DFT results

PBEsol predicts that S substituting for Si at the coincidence interface of Si-terminated CoSi2(111) with bcc Ta(110) (1 solute per 1.22 nm², 5:8 surface unit cell match, twist angle 24.7°, Ta strain 0.5% and -1.5%) (remark: the same calculation in r2SCAN missed its lab check; an idealized interface, with no sites tried inside the Ta; the conductor would break within itself first) has a Rice-Wang strengthening energy per solute atom (positive = strengthening, negative = embrittling), solute remaining on the CoSi$_2$ surface of -0.93 eV.
DD-RSH-CAM gives a substitutional hydrogen impurity at the arsenic site (HAs) in CuAu-I Ga$_{0.5}$Al$_{0.5}$As (ordered alloy) a (+2/0) CTL above the VBM of 0.70 eV, a (+2/0) CTL below the CBM of 1.33 eV, a (0/−2) CTL above the VBM of 1.44 eV and a (0/−2) CTL below the CBM of 0.59 eV.
PBE0-D3(BJ) predicts that gaseous GaH2(NEtMe) has a permanent dipole moment of 0.78 D, a highest occupied molecular orbital eigenvalue, ε$_{HOMO}$ of -6.33 eV, a calculated HOMO-LUMO separation of 5.43 eV, a ZPE of 326.2 kJ mol⁻¹, a S° at T = 298 K of 364 J/(mol K) and a harmonic wavenumber of the strongest infrared band of 2008 1/cm.
PBEsol predicts that L12 Pd$_3$Lu (DFT-r2SCAN optimised crystal structure) has a ρ₀λ figure of merit in the constant-mean-free-path approximation of 12.3 ×10⁻¹⁶ Ω m².